Simulation summary

We ran r2SCAN+rVV10 on Cu2ZnSnTe2Se2 in C2 and found that its bulk modulus is 60 GPa.
We ran r2SCAN+U on Cu13Mg6Co3RhSb3O26 in R3 and found that its bulk modulus is 145 GPa.
We ran DFT-r2SCAN on DyAuAl in Pnma and found that its bulk modulus is 104 GPa.
When Ca2UO5 in P21/c is calculated with DFT-PBEsol, the bulk modulus is 97 GPa.